Task: estimate the RPBE on rescaled r2SCAN geometries result for a suspended 0.65 nm diameter [100]-oriented nanowire of cubic tantalum in Im-3m, no. 229 (periodic cell of 6 atoms, current parallel to the wire, at 300 K) (remark: not checked against measurements).
Answer: ballistic conductance 7.80 G₀, Sharvin conductance per unit area 1.81 ×10¹⁵ S/m², ballistic conductance per unit area relative to bulk 1.04 and CRTA conductivity divided by the bulk value at identical τ 0.967

Q: What does PBEsol + non-self-consistent spin-orbit coupling on rescaled r2SCAN geometries give for a suspended 0.47 nm diameter [100]-oriented nanowire of cubic ruthenium monosilicide in Pm-3m, no. 221 (4 atoms/cell, cell formula Ru2Si2, 300 K, I ∥ wire axis) (remark: not checked against measurements)?
A: The ballistic conductance is 3.43 G₀, the Sharvin conductance per unit area is 1.57 ×10¹⁵ S/m², the ballistic conductance per unit area relative to bulk is 3.58 and the CRTA conductivity divided by the bulk value at identical τ is 1.44.

Task: estimate the RPBE on rescaled r2SCAN geometries result for a free-standing 0.66 nm diameter [110] nanowire of Al in Fm-3m (6 atoms per repeat, 300 K, current along the wire) (remark: not checked against measurements).
Answer: ballistic conductance G with a rigid -0.2 eV shift of the Fermi level 6.90 G₀, ballistic conductance G with a rigid -0.1 eV shift of the Fermi level 7.83 G₀, ballistic conductance G with a rigid +0.1 eV shift of the Fermi level 9.95 G₀ and ballistic conductance G with a rigid +0.2 eV shift of the Fermi level 9.10 G₀

Q: What does PBEsol + non-self-consistent spin-orbit coupling on rescaled r2SCAN geometries give for a suspended 0.47 nm diameter [111]-oriented nanowire of cubic molybdenum in Im-3m, no. 229 (periodic cell of 3 atoms, current parallel to the wire, at 300 K) (remark: not checked against measurements; the relaxation wasn't fully converged; functionals differ widely on its moments)?
A: The ballistic conductance is 6.94 G₀, the Sharvin conductance per unit area is 3.17 ×10¹⁵ S/m², the ballistic conductance per unit area relative to bulk is 2.48 and the CRTA conductivity divided by the bulk value at identical τ is 1.54.

Q: What does r2SCAN on rescaled PBEsol geometries give for a suspended 0.44 nm diameter [111]-oriented nanowire of cubic platinum in Fm-3m, no. 225 (periodic cell of 7 atoms, current parallel to the wire, at 300 K) (remark: not checked against measurements; very sensitive to the Fermi level)?
A: The ballistic conductance G with a rigid -0.2 eV shift of the Fermi level is 2.93 G₀, the ballistic conductance G with a rigid -0.1 eV shift of the Fermi level is 2.82 G₀, the ballistic conductance G with a rigid +0.1 eV shift of the Fermi level is 1.70 G₀ and the ballistic conductance G with a rigid +0.2 eV shift of the Fermi level is 1.57 G₀.

Q: What does r2SCAN give for a suspended 0.85 nm diameter [111]-oriented nanowire of cubic nickel monoaluminide in Pm-3m, no. 221 (24 atoms/cell, cell formula Al12Ni12, 300 K, I ∥ wire axis) (remark: not checked against measurements)?
A: The ballistic conductance is 7.49 G₀, the Sharvin conductance per unit area is 1.02 ×10¹⁵ S/m², the ballistic conductance per unit area relative to bulk is 0.946 and the CRTA conductivity divided by the bulk value at identical τ is 0.709.

Task: estimate the r2SCAN result for a suspended 1 nm diameter [0001]-oriented nanowire of hexagonal osmium in P6_3/mmc, no. 194 (periodic cell of 24 atoms, current parallel to the wire, at 300 K) (remark: not checked against measurements; magnetic here, unlike the bulk, perhaps spuriously; functionals differ widely on its moments).
Answer: ballistic conductance 9.63 G₀, Sharvin conductance per unit area 0.956 ×10¹⁵ S/m², ballistic conductance per unit area relative to bulk 0.665, CRTA conductivity divided by the bulk value at identical τ 0.284 and majority-spin fraction of the ballistic conductance 53 %

Q: What does RPBE on rescaled r2SCAN geometries give for a suspended 1.2 nm diameter [100]-oriented nanowire of cubic cobalt disilicide in Fm-3m, no. 225 (48 atoms/cell, cell formula Co16Si32, 300 K, I ∥ wire axis) (remark: not checked against measurements; functionals differ widely on its moments; its moments gain little, and may vanish with more k-points)?
A: The ballistic conductance is 4.33 G₀, the Sharvin conductance per unit area is 0.290 ×10¹⁵ S/m², the ballistic conductance per unit area relative to bulk is 0.368 and the CRTA conductivity divided by the bulk value at identical τ is 0.124.

Task: estimate the PBEsol + non-self-consistent spin-orbit coupling on rescaled r2SCAN geometries result for a suspended 1.09 nm diameter [2-1-10]-oriented nanowire of hexagonal tungsten carbide in P-6m2, no. 187 (26 atoms/cell, cell formula W13C13, 300 K, I ∥ wire axis) (remark: not checked against measurements; functionals differ widely on its moments; its moments gain little, and may vanish with more k-points; run without spin, though it may be magnetic).
Answer: ballistic conductance G with a rigid -0.2 eV shift of the Fermi level 5.81 G₀, ballistic conductance G with a rigid -0.1 eV shift of the Fermi level 7.00 G₀, ballistic conductance G with a rigid +0.1 eV shift of the Fermi level 7.36 G₀ and ballistic conductance G with a rigid +0.2 eV shift of the Fermi level 8.19 G₀

Task: estimate the RPBE on rescaled r2SCAN geometries result for a free-standing 0.8 nm diameter [110] nanowire of RuAl in Pm-3m (16 atoms per repeat, as Al8Ru8, 300 K, current along the wire) (remark: not checked against measurements).
Answer: ballistic conductance 5.61 G₀, Sharvin conductance per unit area 0.842 ×10¹⁵ S/m², ballistic conductance per unit area relative to bulk 0.635, CRTA conductivity divided by the bulk value at identical τ 0.471 and majority-spin fraction of the ballistic conductance 47 %

Q: What does PBEsol on rescaled r2SCAN geometries give for a suspended 0.48 nm diameter [001]-oriented nanowire of tetragonal copper dialuminide in I4/mcm, no. 140 (6 atoms/cell, cell formula Al4Cu2, 300 K, I ∥ wire axis) (remark: not checked against measurements; gapped, so only thermal carriers conduct and the value is very unsure)?
A: The ballistic conductance is 0.826 G₀, the Sharvin conductance per unit area is 0.354 ×10¹⁵ S/m², the ballistic conductance per unit area relative to bulk is 0.310 and the CRTA conductivity divided by the bulk value at identical τ is 0.161.

Q: What does PBEsol + non-self-consistent spin-orbit coupling on rescaled r2SCAN geometries give for a free-standing 0.47 nm diameter [111] nanowire of Ag in Fm-3m (7 atoms per repeat, 300 K, current along the wire) (remark: not checked against measurements; run without spin, though it may be magnetic)?
A: The ballistic conductance G with a rigid -0.2 eV shift of the Fermi level is 2.06 G₀, the ballistic conductance G with a rigid -0.1 eV shift of the Fermi level is 2.00 G₀, the ballistic conductance G with a rigid +0.1 eV shift of the Fermi level is 1.01 G₀ and the ballistic conductance G with a rigid +0.2 eV shift of the Fermi level is 0.343 G₀.

Task: estimate the PBEsol + non-self-consistent spin-orbit coupling on rescaled r2SCAN geometries result for a suspended 1.25 nm diameter [100]-oriented nanowire of tetragonal niobium arsenide in I4_1md, no. 109 (24 atoms/cell, cell formula Nb12As12, 300 K, I ∥ wire axis) (remark: not checked against measurements; partly reconstructed from the ideal cut; functionals differ widely on its moments; its moments gain little, and may vanish with more k-points).
Answer: ballistic conductance G with a rigid -0.2 eV shift of the Fermi level 4.37 G₀, ballistic conductance G with a rigid -0.1 eV shift of the Fermi level 2.92 G₀, ballistic conductance G with a rigid +0.1 eV shift of the Fermi level 2.70 G₀ and ballistic conductance G with a rigid +0.2 eV shift of the Fermi level 2.66 G₀

Task: estimate the RPBE on rescaled r2SCAN geometries result for a suspended 0.55 nm diameter [100]-oriented nanowire of cubic PtAl in P2_13, no. 198 (8 atoms/cell, cell formula Al4Pt4, 300 K, I ∥ wire axis) (remark: not checked against measurements; partly reconstructed from the ideal cut).
Answer: ballistic conductance G with a rigid -0.2 eV shift of the Fermi level 4.54 G₀, ballistic conductance G with a rigid -0.1 eV shift of the Fermi level 4.92 G₀, ballistic conductance G with a rigid +0.1 eV shift of the Fermi level 4.56 G₀ and ballistic conductance G with a rigid +0.2 eV shift of the Fermi level 4.29 G₀

Q: What does PBEsol on rescaled r2SCAN geometries give for a suspended 1.53 nm diameter [110]-oriented nanowire of cubic IrAl in Pm-3m, no. 221 (58 atoms/cell, cell formula Al29Ir29, 300 K, I ∥ wire axis) (remark: not checked against measurements; functionals differ widely on its moments; its moments gain little, and may vanish with more k-points; the k-mesh may miscount a channel)?
A: The ballistic conductance is 11.4 G₀, the Sharvin conductance per unit area is 0.482 ×10¹⁵ S/m², the ballistic conductance per unit area relative to bulk is 1.50 and the CRTA conductivity divided by the bulk value at identical τ is 0.557.

Q: What does RPBE on rescaled r2SCAN geometries give for a free-standing 0.62 nm diameter [001] nanowire of PtSi in Pnma (12 atoms per repeat, as Pt6Si6, 300 K, current along the wire) (remark: not checked against measurements; partly reconstructed from the ideal cut)?
A: The ballistic conductance G with a rigid -0.2 eV shift of the Fermi level is 1.44 G₀, the ballistic conductance G with a rigid -0.1 eV shift of the Fermi level is 0.832 G₀, the ballistic conductance G with a rigid +0.1 eV shift of the Fermi level is 0.831 G₀ and the ballistic conductance G with a rigid +0.2 eV shift of the Fermi level is 1.37 G₀.

Task: estimate the PBEsol on rescaled r2SCAN geometries result for a free-standing 0.63 nm diameter [110] nanowire of Ir in Fm-3m (6 atoms per repeat, 300 K, current along the wire) (remark: not checked against measurements; the relaxation wasn't fully converged; functionals differ widely on its moments).
Answer: ballistic conductance G with a rigid -0.2 eV shift of the Fermi level 9.78 G₀, ballistic conductance G with a rigid -0.1 eV shift of the Fermi level 10.0 G₀, ballistic conductance G with a rigid +0.1 eV shift of the Fermi level 7.34 G₀ and ballistic conductance G with a rigid +0.2 eV shift of the Fermi level 6.82 G₀

Task: estimate the PBEsol on rescaled r2SCAN geometries result for a suspended 0.56 nm diameter [0001]-oriented nanowire of hexagonal palladium silicide in P-62m, no. 189 (6 atoms/cell, cell formula Pd4Si2, 300 K, I ∥ wire axis) (remark: not checked against measurements; partly reconstructed from the ideal cut).
Answer: ballistic conductance 4.51 G₀, Sharvin conductance per unit area 1.46 ×10¹⁵ S/m², ballistic conductance per unit area relative to bulk 3.06 and CRTA conductivity divided by the bulk value at identical τ 4.24

Task: estimate the r2SCAN result for a free-standing 0.46 nm diameter [100] nanowire of RhSi in P213 (6 atoms per repeat, as Rh3Si3, 300 K, current along the wire) (remark: not checked against measurements; partly reconstructed from the ideal cut).
Answer: ballistic conductance G with a rigid -0.2 eV shift of the Fermi level 2.93 G₀, ballistic conductance G with a rigid -0.1 eV shift of the Fermi level 2.99 G₀, ballistic conductance G with a rigid +0.1 eV shift of the Fermi level 3.02 G₀ and ballistic conductance G with a rigid +0.2 eV shift of the Fermi level 3.63 G₀

Task: estimate the PBEsol + non-self-consistent spin-orbit coupling on rescaled r2SCAN geometries result for a suspended 1.52 nm diameter [110]-oriented nanowire of cubic gold in Fm-3m, no. 225 (periodic cell of 30 atoms, current parallel to the wire, at 300 K) (remark: not checked against measurements).
Answer: ballistic conductance G with a rigid -0.2 eV shift of the Fermi level 21.8 G₀, ballistic conductance G with a rigid -0.1 eV shift of the Fermi level 21.3 G₀, ballistic conductance G with a rigid +0.1 eV shift of the Fermi level 20.7 G₀ and ballistic conductance G with a rigid +0.2 eV shift of the Fermi level 20.2 G₀

Task: estimate the RPBE on rescaled r2SCAN geometries result for a suspended 1.2 nm diameter [10-10]-oriented nanowire of hexagonal molybdenum phosphide in P-6m2, no. 187 (44 atoms/cell, cell formula Mo22P22, 300 K, I ∥ wire axis) (remark: not checked against measurements; functionals differ widely on its moments; the k-mesh may miscount a channel).
Answer: ballistic conductance G with a rigid -0.2 eV shift of the Fermi level 4.27 G₀, ballistic conductance G with a rigid -0.1 eV shift of the Fermi level 4.39 G₀, ballistic conductance G with a rigid +0.1 eV shift of the Fermi level 3.44 G₀ and ballistic conductance G with a rigid +0.2 eV shift of the Fermi level 2.56 G₀

Task: estimate the RPBE on rescaled r2SCAN geometries result for a suspended 0.49 nm diameter [111]-oriented nanowire of cubic niobium in Im-3m, no. 229 (periodic cell of 3 atoms, current parallel to the wire, at 300 K) (remark: not checked against measurements; functionals differ widely on its moments).
Answer: ballistic conductance 4.46 G₀, Sharvin conductance per unit area 1.79 ×10¹⁵ S/m², ballistic conductance per unit area relative to bulk 0.974 and CRTA conductivity divided by the bulk value at identical τ 0.805

Q: What does PBEsol + non-self-consistent spin-orbit coupling on rescaled r2SCAN geometries give for a suspended 0.47 nm diameter [111]-oriented nanowire of cubic tungsten in Im-3m, no. 229 (periodic cell of 3 atoms, current parallel to the wire, at 300 K) (remark: not checked against measurements; functionals differ widely on its moments)?
A: The ballistic conductance G with a rigid -0.2 eV shift of the Fermi level is 5.03 G₀, the ballistic conductance G with a rigid -0.1 eV shift of the Fermi level is 6.00 G₀, the ballistic conductance G with a rigid +0.1 eV shift of the Fermi level is 6.84 G₀ and the ballistic conductance G with a rigid +0.2 eV shift of the Fermi level is 5.54 G₀.

Task: estimate the r2SCAN result for a suspended 0.61 nm diameter [100]-oriented nanowire of cubic nickel disilicide in Fm-3m, no. 225 (12 atoms/cell, cell formula Ni4Si8, 300 K, I ∥ wire axis) (remark: not checked against measurements; partly reconstructed from the ideal cut; magnetic here, unlike the bulk, perhaps spuriously; another spin state competes).
Answer: ballistic conductance 2.44 G₀, Sharvin conductance per unit area 0.653 ×10¹⁵ S/m², ballistic conductance per unit area relative to bulk 1.25, CRTA conductivity divided by the bulk value at identical τ 0.852 and majority-spin fraction of the ballistic conductance 58 %

Task: estimate the r2SCAN result for a suspended 0.57 nm diameter [100]-oriented nanowire of tetragonal dimolybdenum nitride in I4_1/amd, no. 141 (9 atoms/cell, cell formula Mo6N3, 300 K, I ∥ wire axis) (remark: not checked against measurements; partly reconstructed from the ideal cut; magnetic here, unlike the bulk, perhaps spuriously; gapped, so only thermal carriers conduct and the value is very unsure).
Answer: ballistic conductance 0.0354 G₀, Sharvin conductance per unit area 0.0108 ×10¹⁵ S/m², ballistic conductance per unit area relative to bulk 0.0118 and CRTA conductivity divided by the bulk value at identical τ 0.0044

Q: What does PBEsol on rescaled r2SCAN geometries give for a suspended 0.63 nm diameter [100]-oriented nanowire of cubic zirconium nitride in Fm-3m, no. 225 (12 atoms/cell, cell formula Zr6N6, 300 K, I ∥ wire axis) (remark: not checked against measurements)?
A: The ballistic conductance G with a rigid -0.2 eV shift of the Fermi level is 3.11 G₀, the ballistic conductance G with a rigid -0.1 eV shift of the Fermi level is 3.81 G₀, the ballistic conductance G with a rigid +0.1 eV shift of the Fermi level is 4.05 G₀ and the ballistic conductance G with a rigid +0.2 eV shift of the Fermi level is 4.77 G₀.

Q: What does RPBE on rescaled r2SCAN geometries give for a suspended 0.63 nm diameter [001]-oriented nanowire of tetragonal titanium aluminide in P4/mmm, no. 123 (indices of the four-atom cell, 8 atoms per repeat, as Al4Ti4, 300 K, current along the wire) (remark: not checked against measurements)?
A: The ballistic conductance is 2.62 G₀, the Sharvin conductance per unit area is 0.628 ×10¹⁵ S/m², the ballistic conductance per unit area relative to bulk is 0.877, the CRTA conductivity divided by the bulk value at identical τ is 0.867 and the majority-spin fraction of the ballistic conductance is 57 %.

Task: estimate the RPBE on rescaled r2SCAN geometries result for a suspended 1.55 nm diameter [110]-oriented nanowire of cubic scandium trialuminide in Pm-3m, no. 221 (64 atoms/cell, cell formula Al48Sc16, 300 K, I ∥ wire axis) (remark: not checked against measurements).
Answer: ballistic conductance 7.33 G₀, Sharvin conductance per unit area 0.293 ×10¹⁵ S/m², ballistic conductance per unit area relative to bulk 0.522 and CRTA conductivity divided by the bulk value at identical τ 0.216

Task: estimate the RPBE on rescaled r2SCAN geometries result for a suspended 0.95 nm diameter [100]-oriented nanowire of cubic rhodium aluminide in Pm-3m, no. 221 (16 atoms/cell, cell formula Al8Rh8, 300 K, I ∥ wire axis) (remark: not checked against measurements).
Answer: ballistic conductance G with a rigid -0.2 eV shift of the Fermi level 8.80 G₀, ballistic conductance G with a rigid -0.1 eV shift of the Fermi level 8.27 G₀, ballistic conductance G with a rigid +0.1 eV shift of the Fermi level 6.09 G₀ and ballistic conductance G with a rigid +0.2 eV shift of the Fermi level 5.10 G₀

Task: estimate the r2SCAN result for a free-standing 0.59 nm diameter [100] nanowire of TiN in Fm-3m (12 atoms per repeat, as Ti6N6, 300 K, current along the wire) (remark: not checked against measurements).
Answer: ballistic conductance G with a rigid -0.2 eV shift of the Fermi level 4.06 G₀, ballistic conductance G with a rigid -0.1 eV shift of the Fermi level 4.80 G₀, ballistic conductance G with a rigid +0.1 eV shift of the Fermi level 4.12 G₀ and ballistic conductance G with a rigid +0.2 eV shift of the Fermi level 3.29 G₀

Task: estimate the RPBE on rescaled r2SCAN geometries result for a free-standing 0.42 nm diameter [110] nanowire of CoSi in P213 (8 atoms per repeat, as Co4Si4, 300 K, current along the wire) (remark: not checked against measurements; partly reconstructed from the ideal cut; gapped, so only thermal carriers conduct and the value is very unsure; another spin state competes).
Answer: ballistic conductance 0.103 G₀, Sharvin conductance per unit area 0.0567 ×10¹⁵ S/m², ballistic conductance per unit area relative to bulk 0.751 and CRTA conductivity divided by the bulk value at identical τ 0.334

Task: estimate the RPBE on rescaled r2SCAN geometries result for a free-standing 0.65 nm diameter [110] nanowire of TaP in I41md (10 atoms per repeat, as Ta5P5, 300 K, current along the wire) (remark: not checked against measurements; partly reconstructed from the ideal cut).
Answer: ballistic conductance G with a rigid -0.2 eV shift of the Fermi level 3.99 G₀, ballistic conductance G with a rigid -0.1 eV shift of the Fermi level 3.98 G₀, ballistic conductance G with a rigid +0.1 eV shift of the Fermi level 2.99 G₀ and ballistic conductance G with a rigid +0.2 eV shift of the Fermi level 2.98 G₀